Calculated properties

VB4 (Immm, orthorhombic) / PBEsol+DMFT / largest paramagnetic-state d-shell local moment at long times 0.198 μB / maximum instantaneous local moment of a d shell 1.757 μB / quasi-particle mass in units of the bare band mass 1.204